Calculations on the etch step (*N)2(*NH)Si(OH) + H2O(g) + NH3(g) → (*N)2Si(OH)2···*NH2 + NH3(g) (H2O adding across the Si-N back bond (to *NH), with NH3 as the proton's relay) on β-Si3N4(0001) with 6.0 NH2 and 6.0 NH per nm² (1.50 nm² cell) with HSE06-D3(BJ)//r2SCAN+rVV10 (remark: not checked against measurements; a better way to the gas may need less) yield an energy required to desorb the volatile reaction product of 0.45 eV.
With ωB97M-V//r2SCAN+rVV10 with a CCSD(T) cluster correction, we obtain for the etch step (*O)3SiF + HF(g) + NH3(g) → (*O)2SiF2 + *OH + NH3(g) (HF breaking the Si-O back bond, with NH3 as the proton's relay) on α-cristobalite SiO2(101) with 4.9 single silanols per nm² (1.63 nm² cell) (remark: not checked against measurements; a better way to the gas may need less) an energy of the desorbed gaseous product relative to its adsorbed state of 0.58 eV.
Calculations on the etch step *TaO + *F → TaOF(g) (the Ta is an adatom, and takes F from the terrace) on Ta(110) with 0.8×10¹⁴ cm⁻² F adsorbed on the terrace (lateral cell area of 1.23 nm²) with RPBE//r2SCAN+rVV10 (remark: not checked against measurements) yield an energy of the desorbed gaseous product relative to its adsorbed state of 4.32 eV and an energy cost of releasing the gaseous product from its lowest adsorbed form found of 4.70 eV.
Calculations on the reaction N-AlMeCl* + H → N-AlMe* + HCl (ligand's removal by a hydrogen atom; following N-H* + AlMe2Cl → N-AlMeCl* + CH4; the grafted Al is bonded to one N and one NH2 of the surface) on NH<sub>2</sub>/H-terminated AlN(10-10) (one NH<sub>2</sub> per surface Al, one H per surface N) (periodic cell with a 0.93 nm² cross section) with RPBE//r2SCAN+rVV10 (remark: not checked against measurements; includes a rearrangement after desorption) yield an energy change on desorption of the product molecule (adsorbed → gas) of -0.66 eV.
With rev-vdW-DF2//r2SCAN+rVV10, we obtain for the ligand transfer F* + SiCl4 → Cl* + SiFCl3, which hands Cl to the added Ga atom (originally bonded to 6 F) on GaF<sub>3</sub>(01-12) with an extra GaF<sub>3</sub> formula unit (lateral cell area of 2.01 nm²) (remark: not checked against measurements; includes a rearrangement after desorption; the product has a lower form) an energy of the desorbed gaseous product relative to its adsorbed state of -0.42 eV.
With rev-vdW-DF2//r2SCAN+rVV10, we obtain for the etch step (*Ge)GeI3 + I(g) → *Ge• + GeI4(g) (I• breaking the last Ge-Ge back bond) on Ge(111) with one H on each top Ge atom (lateral cell area of 1.25 nm²) (remark: not checked against measurements; its electronic state is in doubt; other bonds change too) an energy of the desorbed gaseous product relative to its adsorbed state of 0.43 eV.
Calculations on the etch step *OH + *OH → *O + H2O(g) (H2O forming from OH and a neighbouring OH; once the site has reacted with 2 HBr) on bare monoclinic WO3(001) (1.08 nm² cell) with RPBE//r2SCAN+rVV10 (remark: not checked against measurements) yield an energy of the desorbed gaseous product relative to its adsorbed state of 0.03 eV.
Calculations on the etch step *AlBr2 + *Br → AlBr3(g) (the Al is an adatom, and takes Br from the terrace) on RuAl(110) bearing 1.0 Br per nm² on the terrace (lateral cell area of 1.00 nm²) with r2SCAN+rVV10 (remark: not checked against measurements; r2SCAN+rVV10's magnetism here may be an artefact) yield an energy cost of releasing the gaseous product from its lowest adsorbed form found of 3.17 eV.
Calculations on the reaction O-H* + InMe3 → O-InMe2* + CH4 (first ligand exchange) on (0001) surface of α-Al<sub>2</sub>O<sub>3</sub>, hydroxylated with 5.1 terminal and 5.1 bridging OH per nm² (periodic cell with a 1.37 nm² cross section) with RPBE//r2SCAN+rVV10 (remark: not checked against measurements; includes a rearrangement after desorption) yield an energy change on desorption of the product molecule (adsorbed → gas) of -0.56 eV.
With r2SCAN+rVV10, we obtain for the etch step *RuO3 + *F → RuO3F(g) (the Ru is an adatom, and takes F from the terrace) on Ru(10-10) with 4.4×10¹⁴ cm⁻² F adsorbed on the terrace (lateral cell area of 0.92 nm²) (remark: not checked against measurements; its electronic state is in doubt; r2SCAN+rVV10's magnetism here may be an artefact; the open-shell product is less sure) an energy of the desorbed gaseous product relative to its adsorbed state of 7.09 eV.
With rev-vdW-DF2//r2SCAN+rVV10, we obtain for the reaction O-Sn(NMe2)3* + H2O → O-Sn(NMe2)2(OH)* + HNMe2 (co-reactant's ligand exchange; following O-H* + Sn(NMe2)4 → O-Sn(NMe2)3* + HNMe2; the grafted Sn is bonded to one O and one OH of the surface) on hydroxylated β-Ga<sub>2</sub>O<sub>3</sub>(010) with 5.8 terminal and 5.8 bridging OH/nm² (1.37 nm² slab cell) (remark: not checked against measurements; includes a rearrangement after desorption; the reference surface relaxed to a lower form) an energy needed to release the adsorbed product into the gas phase of -0.16 eV.
With HSE06-D3(BJ)//r2SCAN+rVV10, we obtain for the etch step (*Si)(*SiH)2SiH + Br(g) → (*Si)(*SiH)2Si• + HBr(g) (Br• taking H) on H-terminated Si(110) (one H per surface Si atom) (periodic slab with a lateral area of 1.25 nm²) (remark: not checked against measurements) an energy required to desorb the volatile reaction product of 0.32 eV.